First-principles data

- monoclinic La-Ru-Sn compound La3RuSn [P2_1/m, #11]: MACE-MPA-0 (machine-learned potential) shear modulus (Hill average) 14.64 GPa, Young's modulus (Hill average) 38.93 GPa, Poisson's ratio (Hill average) 0.329, longitudinal speed of sound in a polycrystal 2.836 km/s, transverse speed of sound in a polycrystal 1.431 km/s, elastic Debye temperature 154.5 K
- orthorhombic ordered SrSe0.75Te0.25 [Pmmm, #47]: DFT-PBEsol shear modulus (Hill average) 26.99 GPa, Young's modulus (Hill average) 66.82 GPa, Poisson's ratio (Hill average) 0.238, longitudinal speed of sound in a polycrystal 4.070 km/s, transverse speed of sound in a polycrystal 2.387 km/s, elastic Debye temperature 249.9 K
- triclinic Ga3Al5In4P6As6 [P1, #1]: PET-OMAD-S+D3(BJ) (machine-learned potential) shear modulus (Hill average) 33.52 GPa, Young's modulus (Hill average) 87.23 GPa, highest zone-centre vibration of the computed cell 423.7 cm⁻¹, energy of mixing from In2Ga4P3As3 and In2Al4P3As3 in the P1 structure 2.872 meV/atom, Poisson's ratio (Hill average) 0.301, Vickers hardness (empirical estimate) 5.062 GPa
- W6Ni7 [R-3m]: SevenNet-0 (machine-learned potential) shear modulus (Hill average) 79.66 GPa, Young's modulus (Hill average) 218.8 GPa, elastic constant C11 408.3 GPa, elastic constant C12 226.9 GPa, elastic constant C13 215.3 GPa, elastic constant C33 470.6 GPa
- orthorhombic Cs-Rb-Pb-Bi compound CsRbPb2Bi2 [Imm2, #44]: PET-OMAD-S (machine-learned potential) shear modulus (Hill average) 7.38 GPa, Young's modulus (Hill average) 17.45 GPa, Poisson's ratio (Hill average) 0.182, longitudinal speed of sound in a polycrystal 1.588 km/s, transverse speed of sound in a polycrystal 0.990 km/s, elastic Debye temperature 96.10 K
- Hg5Se2Te3 [I-4m2]: DFT-PBEsol shear modulus (Hill average) 13.39 GPa, Young's modulus (Hill average) 36.58 GPa, elastic constant C11 69.76 GPa, elastic constant C12 27.57 GPa, elastic constant C13 40.31 GPa, elastic constant C33 54.23 GPa
- monoclinic Zr8N2O [C2/m, #12]: MACE-MPA-0 (machine-learned potential) shear modulus (Hill average) 64.19 GPa, Young's modulus (Hill average) 166.5 GPa, Poisson's ratio (Hill average) 0.297, longitudinal speed of sound in a polycrystal 5.788 km/s, transverse speed of sound in a polycrystal 3.111 km/s, elastic Debye temperature 397.5 K
- monoclinic Mo-Rh-Pt compound Mo2Rh2Pt5 [C2/m, #12]: PET-MAD-S 1.6 (machine-learned potential) shear modulus (Hill average) 111.5 GPa, Young's modulus (Hill average) 290.4 GPa, Poisson's ratio (Hill average) 0.302, longitudinal speed of sound in a polycrystal 4.810 km/s, transverse speed of sound in a polycrystal 2.561 km/s, elastic Debye temperature 346.2 K